{"compound": "PdNi4Zn5", "space_group": "P4/mmm", "method": "DFT (r2SCAN)", "mass density [g/cm³]": 9.209, "average nearest-neighbour interatomic distance [Å]": 2.495, "length of lattice vector a [Å]": 2.764, "length of lattice vector c [Å]": 15.77, "mean bond length between the Pd site and its 8 nearest neighbours [Å]": 2.638}
{"compound": "Sr2AlO4", "space_group": "I4/mmm", "method": "HSE12s", "isotropic shear modulus μ (Hill approximation) [GPa]": 65.98, "Young's modulus (Voigt–Reuss–Hill average) [GPa]": 168.4, "elastic stiffness c11 [GPa]": 191.5, "elastic stiffness c12 [GPa]": 90.84, "elastic stiffness c13 [GPa]": 81.96, "elastic stiffness c33 [GPa]": 240.2}
{"compound": "MgAg2SiTe4", "space_group": "I-42m", "system": "-1% biaxial strain in the (100) plane", "method": "hybrid DFT (HSE06)", "length of lattice vector c [Å]": 12.57, "mass density [g/cm³]": 5.181, "average nearest-neighbour interatomic distance [Å]": 2.628, "minimum first-shell coordination distance d_min of Ag [Å]": 2.777, "maximum first-shell bond length around silver [Å]": 2.780, "out-of-plane strain normal to (100) [%]": 1.284}
{"compound": "wurtzite BeO", "space_group": "P63mc", "system": "shear strain of +3.6% between the [11-20] and [0001] directions", "lab value": "unstrained BeO (wurtzite, P63mc): band gap 10.63 eV (77 K, direct)", "method": "DFT (r2SCAN)", "calculated Eg [eV]": 8.42}
{"compound": "Ag2POF5", "space_group": "Imm2", "method": "DFT (r2SCAN)", "CBM effective mass [mₑ]": 0.58}
{"compound": "PdCu3", "space_group": "I4/mmm", "method": "DFT-PBEsol", "resistivity ρ at 300 K [μΩ·cm]": 2.1}
{"compound": "SrCu3O4", "space_group": "Cmmm", "system": "-1.5% [010] uniaxial strain", "method": "DFT (r2SCAN)", "cell volume per atom [A^3/atom]": 13.2}
{"compound": "TiVGe4", "space_group": "F222", "method": "DFT-PBEsol", "longitudinal sound speed in the polycrystalline material [km s⁻¹]": 5.979, "vt (polycrystal) [km s⁻¹]": 3.597, "elastic-constant Debye temperature TD [K]": 482.0}
{"compound": "PbS", "space_group": "P21/m", "lab value": "PbS (rocksalt, Fm-3m): smallest direct gap 0.41 eV (300 K)", "method": "DD-RSH-CAM", "calculated Eg^dir [eV]": 1.589}
{"compound": "Y2Sc2CAs2", "space_group": "I4/mmm", "method": "DFT-PBEsol", "heat of formation [eV atom⁻¹]": -1.11}
{"compound": "Ir2AuZn3", "space_group": "P4/mmm", "method": "DFT (LDA)", "cell volume per atom [A^3/atom]": 13.7}
{"compound": "Ba2Cu2HfSe4S", "space_group": "Cm", "method": "DFT-PBEsol", "cell volume per atom [A^3/atom]": 23.5}
{"compound": "PbLaZnNbO6", "space_group": "R3", "method": "DFT-PBEsol", "remark": "without LO-TO splitting", "highest phonon wavenumber at q = 0 (without LO–TO splitting) [cm^-1]": 744}
{"compound": "Sr2CaAl3", "space_group": "P4/mmm", "method": "BLYP", "heat of formation [eV atom⁻¹]": -0.35}
{"compound": "In3AlP3Sb", "space_group": "Pmm2", "system": "+1% biaxial strain in the (100) plane", "method": "DFT (r2SCAN)", "cell volume per atom [A^3/atom]": 26.9}
{"compound": "InBN2", "space_group": "P-4m2", "method": "DFT-PBEsol", "heat of formation [eV atom⁻¹]": -0.12}